| compound | system | theory | remark | result |
|---|---|---|---|---|
| elementary step CH3CO* + * → CH2CO* + H* on Rh(111) | - | optB88-vdW//rev-vdW-DF2 | the same calculation in rev-vdW-DF2 missed its lab check | activation energy from the adsorbed reactant 0.86 eV |
| entrance-channel complex for gas-phase MoOF4 + Si(OOH)(OSiH3)3 → MoO(OOSi(OSiH3)3)F3 + HF | singlet; second reactant: a molecular model of a hydroperoxide; surface modeled: silica | PW6B95-D3(BJ)//ωB97X-D3(BJ) | not checked against measurements | enthalpy at 298 K with respect to the infinitely separated reactants -75.5 kJ/mol |